DFT results

[r2SCAN] amorphous indium-gallium oxide (1:1 In:Ga), In atom (bonded to 4 O; 3.81 Å from the defect) at an O vacancy holding two H (charge 0; as two H on metals; the missing O was bonded to 2 In and 2 Ga; nearest metals Ga at 2.2 Å, Ga at 2.2 Å, In at 2.3 Å, In at 2.8 Å and In at 3.4 Å) (remark: not checked against measurements; a learned potential made the glass; with the core hole its sign may differ): initial-state In 1s core-level shift (CLS) from the mean In binding energy in the defect-free film = 0.61 eV, initial-state In 1s core-level binding energy shift relative to the same atom in the defect-free structure = 0.16 eV
[r2SCAN] titanium diboride (TiB2) [P6/mmm], interstitial F atom, F at its preferred site, with 1 B and 3 Ti in its coordination shell (remark: rough, from a coarse k-mesh): relaxation volume = 11.3 Å³
[HSE06] monoclinic hafnium(IV) oxide, Os on the Hf site, charge +3, spin 1/2, about C1 symmetry, nucleus: O with 1 Os at 1.95 Å and 3 Hf at 2.23 to 2.37 Å, 1.95 Å from the atom with the most spin: a_iso(¹⁷O) = -3.58 MHz, uniaxial hyperfine constant b of the oxygen-17 nucleus (A∥ = a + 2b) = -9.93 MHz, ¹⁷O quadrupole coupling constant = -6.52 MHz, nuclear quadrupole coupling asymmetry η = 0.49, N↑ − N↓ in the atom's Voronoi cell = 0.046 electrons, site-projected net spin of s character (PAW sphere) = 0.001 electrons
[HSE06] wurtzite aluminium nitride [P6_3mc], vacancy–Y defect pair (V_Al–Y_Al), charge 0, spin 3/2, about Cs symmetry, nucleus: N with 3 Al at 1.87 to 1.89 Å, with the most spin, mean of 2 alike: atomic p spin population ρp (PAW sphere) = 0.514 electrons
[LAK on r2SCAN geometries] amorphous indium-zinc oxide (2:1 In:Zn), In atom (bonded to 5 O; 3.89 Å from the defect) at interstitial H (charge -1; as H on metal; nearest metals In at 1.9 Å, In at 2.0 Å, Zn at 2.9 Å, In at 3.1 Å and In at 3.1 Å) (remark: such values missed their lab check, which had only other elements; a learned potential made the glass; usually not the lowest form at this charge): ¹¹⁵In quadrupolar coupling constant C_Q = 237 MHz
[HSE06] α-aluminum(III) oxide, Ge–C defect pair (Ge_Al–C_O), charge 0, spin 1/2, about C1 symmetry, nucleus: O with 4 Al at 1.86 to 1.99 Å, 2.74 Å from the atom with the most spin, mean of 2 alike: atomic p spin population ρp (PAW sphere) = 0.028 electrons
[HSE06] 4H-SiC [P63mc], C on Si's site next to interstitial F, on the hexagonal site of Si, net spin 1 μB at charge 0 and 0 μB at charge -1, in a metastable form at charge -1 (remark: one charge is never the lowest (negative U); the pair isn't bound at some charges): ΔQ (0/-1) = 1.97 amu^½ Å, largest atomic displacement between the 0 and -1 charge states = 0.30 angstrom
[rev-vdW-DF2] reaction IrCp(CO)2* → IrCp(CO)* + CO* on Ir(111) precovered with 7.4 O per nm², simulation cell of 1.61 nm² in the surface plane (remark: this method missed its lab check on clean surfaces' barriers; it binds differently on the clean surface): transition-state energy relative to that on the clean surface, both referenced to the gas phase = 0.97 eV
[r2SCAN with half a core hole] amorphous 1:4:1 indium-gallium-zinc oxide, O atom (neighbours Ga at 1.81 Å (which has 5 O), Ga at 1.89 Å (5 O), Ga at 1.95 Å (5 O)), pristine, quenched model 8, 1 eV broadening, energies calibrated against the measured ZnO peak (remark: such values missed their lab check; a learned potential made the glass): photon energy at which the O K-edge absorption cross section first reaches 0.25 Mb = 532.75 eV, O K-edge XAS centroid (528–548 eV) = 539.84 eV, oxygen K-edge absorption peak energy (1st of 4 peaks) = 534.3 eV, hν at the 2nd of 4 O K-edge absorption maxima = 538.5 eV, photon energy at the 3rd of 4 O K-edge absorption maxima = 541.4 eV, O K-edge XAS peak position (4th of 4 peaks) = 545.2 eV
[DD-RSH-CAM] diarsenic triselenide (As2Se3) [C2/m], Re on the As site, at the 4i position with 6 Se nearest neighbours at 2.68 Å on average: dNN(Re–As) at q = -2 = 2.39 angstrom, Re off-site displacement, q = -2 = 0.57 angstrom
[PBEsol on r2SCAN+rVV10 geometries] polar o-phase (Pca21) ZrO2 (111) film with 6 layers of metal ions and vacuum on both sides, polar axis ∥ c, per 1×2 cell (92 Å²): 2 adsorbed OH⁻ (+P face), 2 adsorbed H⁺ (−P face), 1 Si_Zr (outermost cation layer, −P face) (remark: not checked against measurements): Si incorporation energy with uptake of α-cristobalite SiO2 and release of monoclinic ZrO2 = 0.692 eV per Si
[LDA] Sr,W-codoped polar orthorhombic Hf0.5Zr0.5O2 (Pca2₁) with 6.25% Sr and 6.25% W on the cation sites, stress-free, single Hf14Zr14Sr2W2O64 special quasirandom structure, collective polarization reversal through the Pbcm intermediate with oxygen crossing the cation planes (remark: the same calculation in r2SCAN+rVV10 missed its lab check; real films switch at far lower fields): homogeneous-switching coercive field from the path's steepest slope, forward = 16.7 MV/cm, intrinsic coercive field for backward switching, from the steepest slope of the energy path = 16.7 MV/cm